Simulation summary

compound & symmetry & system & functional & remark & bulk modulus B [GPa] & measured \\
\hline
Ca$_2$MgH$_6$ & P-3m1, #164 & - & PET-OMat-S (machine-learned potential) & - & 51 & - \\
ordered Al$_{0.5}$Ga$_{0.5}$N & P3m1, #156 & SL with (m, n) = (1, 1) & r2SCAN & - & 205 & - \\
La2ZrTiSiGe & P222 & 2 + 2 superlattice & MACE-MPA-0 (machine-learned potential) & - & 56 & - \\
Ti2TaNbBi2 & P4mm & 1 + 1 superlattice & SevenNet-0 (machine-learned potential) & - & 108 & - \\
Mn$_2$FeIr$_2$CoAl$_2$ & P-4m2, #115 & - & PET-OMat-S (machine-learned potential) & - & 197 & - \\
NbVC2 & P4/mmm & 1 + 1 superlattice & PBEsol & - & 316 & - \\
Hf$_2$NiCu$_3$Al$_2$ & P3m1, #156 & - & PET-OMat-S (machine-learned potential) & - & 134 & - \\
zinc blende cadmium selenide & - & - & PBEsol & - & 52 & CdSe (P63mc): bulk modulus 55 GPa \\
Cu$_2$AgIn & Pmmn, #59 & - & PET-OMAD-S (machine-learned potential) & - & 111 & - \\
YNi$_4$In & F-43m, #216 & - & PET-OMat-S (machine-learned potential) & - & 130 & - \\
Ni2MnFe & P4/mmm & 1 + 1 superlattice & PBEsol & not the ground state & 205 & - \\
TiTaBi & P4/nmm & - & SevenNet-0 (machine-learned potential) & - & 110 & - \\
TaAu$_3$Zn$_2$ & P4/mmm, #123 & - & MACE-MPA-0 (machine-learned potential) & - & 135 & - \\
Ca2MoSeO8 & I-4 & 1 + 1 superlattice & PET-OMat-S+D3(BJ) (machine-learned potential) & - & 84 & - \\
KNaCu2Se2 & P-3m1 & - & PET-OMAD-S (machine-learned potential) & - & 41 & - \\
TiNbC & P3m1, #156 & SL with (m, n) = (1, 1) & MACE-MPA-0 (machine-learned potential) & - & 179 & - \\
TaWRu$_4$In$_2$ & R-3m, #166 & SL with (m, n) = (1, 1) & PET-OMat-S (machine-learned potential) & - & 221 & - \\
Ba$_2$Mg$_4$CoPt & C2/m, #12 & SL with (m, n) = (2, 2) & MACE-MPA-0 (machine-learned potential) & - & 35 & - \\
ordered Ba$_{0.5}$Sr$_{0.5}$O & P-6m2, #187 & SL with (m, n) = (1, 1) & PET-OMAD-S (machine-learned potential) & - & 78 & - \\
SrCaMgH6 & P-3m1 & 2 + 2 superlattice & PBEsol & - & 51 & - \\
Co$_6$NiPt & P4/mmm, #123 & SL with (m, n) = (1, 1) & MACE-MPA-0 (machine-learned potential) & - & 206 & - \\
MgZnSi & Pmmn, #59 & SL with (m, n) = (2, 2) & PET-OMat-S (machine-learned potential) & - & 58 & - \\
TaNbN2 & Pbcm & 2 + 2 superlattice & PET-OMat-S (machine-learned potential) & - & 336 & - \\
Ir$_2$CoNi & I-4m2, #119 & - & PET-OMat-S (machine-learned potential) & - & 239 & - \\
CrFeIr$_6$ & Pmma, #51 & SL with (m, n) = (2, 2) & SevenNet-0 (machine-learned potential) & not the ground state & 316 & - \\
tetrataenite (NiFe) & - & - & PET-OMat-S (machine-learned potential) & - & 172 & - \\
ordered CdS$_{0.25}$Se$_{0.25}$Te$_{0.5}$ & I-4, #82 & - & Stillinger-Weber (force field) & - & 49 & - \\
rock-salt InAs & Fm-3m & - & PBEsol & - & 72 & bulk modulus 40.6 GPa (6-coordinate, high-pressure phase) \\
LaCoInGaBi & Pmmm, #47 & SL with (m, n) = (1, 1) & PET-OMat-S (machine-learned potential) & - & 61 & - \\
Ca2Sn2AsP & P4mm & - & LDA & - & 52 & - \\
Li$_4$CaPbP$_2$H$_2$ & C2/m, #12 & SL with (m, n) = (2, 2) & SevenNet-0 (machine-learned potential) & - & 42 & - \\
YPtPdIn & P6$_3$mc, #186 & - & MACE-MPA-0 (machine-learned potential) & - & 103 & - \\